At the DFT (r2SCAN) level, Sn2GeSiO8 (space group I-4) shows a formation enthalpy of -2.02 eV atom⁻¹. At the DFT (r2SCAN) level, CuNbO3 (space group C2/m) shows a formation enthalpy of -2.19 eV atom⁻¹. According to DFT (LDA), Sb5Se4 (space group I4/m) (remark: doubtful: it includes the strain energy of another functional's geometry) has a formation enthalpy of 0.10 eV atom⁻¹. According to rev-vdW-DF2, In5BiTe9 (space group Cm) has a formation enthalpy of -0.24 eV atom⁻¹. According to optB88-vdW, Cs2PoI6 (space group Fm-3m) (remark: doubtful: it includes the strain energy of another functional's geometry) has a formation enthalpy of -1.25 eV atom⁻¹. At the RPA@r²SCAN level, Nb4B2GeSe (space group P-6m2) shows a formation enthalpy of -0.71 eV atom⁻¹. According to PET-OMat-S (machine-learned potential), Mn4ZnGaN2 (space group P-6m2) has a formation enthalpy of -0.29 eV atom⁻¹. At the vdW-DF2 level, SnMo2S5Te (space group P3m1) shows a formation enthalpy of -0.45 eV atom⁻¹. At the DFT-PBEsol level, Fe3Ni (space group Cmmm) shows a formation enthalpy of 0.02 eV atom⁻¹. At the WC level, thallium lead iodide (TlPbI3) (space group Pnma) (remark: doubtful: it includes the strain energy of another functional's geometry) shows a formation enthalpy of -0.86 eV atom⁻¹. At the DFT-PBEsol level, Cs2SnBrCl3I2 (space group Amm2) shows a formation enthalpy of -1.39 eV atom⁻¹. According to MACE-MPA-0 (machine-learned potential), Co2PtAl4 (space group Imm2) has a formation enthalpy of -0.40 eV atom⁻¹. According to DFT (r2SCAN), TaWGe (space group P-62m) has a formation enthalpy of -0.16 eV atom⁻¹. According to DFT-PBEsol, CrFe2Rh (space group I4/mmm) (remark: doubtful) has a formation enthalpy of 0.01 eV atom⁻¹. According to DFT-PBEsol, Y2ZnIn (space group Amm2) has a formation enthalpy of -0.42 eV atom⁻¹. According to PET-MAD-S 1.6 (machine-learned potential), Ta3VC2P2 (space group P-3m1) has a formation enthalpy of -0.85 eV atom⁻¹. At the hybrid DFT (HSE06) level, TaCo7 (space group Fm-3m) (remark: doubtful: it includes the strain energy of another functional's geometry) shows a formation enthalpy of -0.15 eV atom⁻¹. At the DFT (r2SCAN) level, Mn4FeRu3Ni4In4 (space group P-43m) shows a formation enthalpy of -0.08 eV atom⁻¹. At the DFT (r2SCAN) level, BaFeSbO6 (space group P312) shows a formation enthalpy of -1.92 eV atom⁻¹. According to DFT (LDA), Sr3Bi2Se6 (space group R-3m) (remark: doubtful: it includes the strain energy of another functional's geometry) has a formation enthalpy of -1.37 eV atom⁻¹. According to DFT-PBEsol, Ca2Pd3AgGa4 (space group P-4m2) has a formation enthalpy of -0.62 eV atom⁻¹. According to MACE-MPA-0 (machine-learned potential), BeAg2SnTe4 (space group P1) has a formation enthalpy of -0.20 eV atom⁻¹. At the MACE-MPA-0 (machine-learned potential) level, Ti5Ir6Cu (space group Immm) shows a formation enthalpy of -0.78 eV atom⁻¹. According to PET-OMat-S (machine-learned potential), SmPdGe (space group Cmcm) has a formation enthalpy of -0.91 eV atom⁻¹.